First-principles data

Within r²SCAN ΔSCF on r²SCAN+rVV10 geometries, a Zr atom (bonded to 4 N, and to 2 O of the surface) of intact adsorbed Zr(NEtMe)4 on clean m-ZrO2(-111) (0.75 nm⁻² coverage) (remark: its lab check passed, but had no case like this; its calibration, in a metal, may not carry over; less sure for a transition metal in a compound) is found to have a Zr 3d5/2 binding energy (referenced to the vacuum level of the adsorbate-free surface, calibrated to one measured line) of 185.68 eV.
tetragonal Hf0.5Zr0.5O2:Ca,Ta (P42/nmc, 3.12% Ca and 6.25% Ta relative to all cations) (fully relaxed, single Zr15Hf14Ta2CaO64 SQS) was studied in r²SCAN+rVV10 (remark: the tetragonal cell is distorted, and is tetragonal only on average), where its density (ρ) equals 8.215 g/cm^3 and its effective polar-mode frequency equals 260 1/cm.
Within r²SCAN ΔSCF, an O atom (neighbours Ga at 1.85 Å (which has 4 O), Zn at 1.90 Å (4 O), Ga at 1.94 Å (3 O); 3.09 Å from the defect) at an O vacancy holding one H (charge -1; as H on metal; the missing O was bonded to 1 Ga and 2 Zn; nearest metals Zn at 1.6 Å, Ga at 1.7 Å, Zn at 2.1 Å, Zn at 3.2 Å and Ga at 3.3 Å) in amorphous InGaZnO_x (In/Ga/Zn molar ratio 1/1/2) (remark: not checked against measurements; a learned potential made the glass; it may ionize in a larger cell; metals trap two of the electrons, and in HSE06 such forms are almost never as stable as charge +1; without the cell's charged background, about 0.2 eV higher per unit of positive charge) is found to have an O 1s chemical shift in binding energy, referenced to the average of all O sites in the defect-free film of -0.21 eV.
Within r²SCAN with HSE06 band edges, Si on O's site in HfO2 (space group P42/nmc) (in the growth that favours it most, with chemical potentials relative to the elements of 0 eV for Si and -4.77 eV for O) (remark: not checked against measurements) is found to have a defect formation energy of the +1 charge state for E_F at the valence band edge of 1.96 eV and a defect formation energy of the 0 charge state for E_F at the valence band edge of 6.13 eV.
Within rev-vdW-DF2, the band of the Mo-Cl stretch of Cl bonded to Mo (one mode per cell) at the reacting site after the step O-MoCl4* + H2O → O-MoCl3(OH)* + HCl (earlier: MoCl5 binds at O-H and loses Cl as HCl) on hydroxylated α-cristobalite SiO2(101) (single silanols, 4.9 OH/nm²) (cell area 1.6 nm²) (remark: not checked against measurements; the product may have lower forms; less sure, as it couples to atoms that were held) is found to have an out-of-plane IR intensity per cell of 40 km/mol.
an O-vacancy defect close to the Al2O3-on-GaAs(001) interface (GaAs termination: Ga) (0.1 Å into the amorphous Al2O3 from interface 2, the lower cation-terminated (001) face of GaAs against Al2O3, at a site bonded to 1 Al + 2 Ga) was studied in HSE (remark: one site in one model; a lower structure may be missing; this method missed its lab check), where its effective correlation energy U (negative for negative-U behavior), charge state +1 equals -0.97 eV.
Ti diffusion via vacancies in V2AlC (space group P63/mmc, hexagonal) (substitutional on the Al site, paired with V_Al) was studied in PBEsol on r²SCAN geometries (remark: not checked against measurements), where its solute–vacancy binding enthalpy at 0 K (positive when the pair is bound) equals -0.02 eV.
Ti_{Mg}-B_{Mg} in MgO (charge 0, spin 3/2, about C1 symmetry, nucleus: O with 1 B at 1.54 Å and 5 Mg at 2.08 to 2.37 Å, 3.49 Å from the atom with the most spin) was studied in DD-PBE0 on HSE06 geometries (remark: a state with opposed spins is lower; the ground state is unsure), where its ¹⁷O isotropic hyperfine coupling constant equals -20.9 MHz, its A_dip(¹⁷O) (A∥ = A_iso + 2A_dip) equals -2.06 MHz, its ¹⁷O quadrupolar coupling constant C_Q equals -4.30 MHz and its atomic spin population (Voronoi partitioning) equals 0.045 electrons.